Simulation summary

crystal, space group, system, method, formation energy [eV]
Sc5AsTe5, "C2/m, #12", "neutral Te-on-Sc antisite defect (site 1 of 3), 33-atom supercell, elemental reference states", r²SCAN, 3.57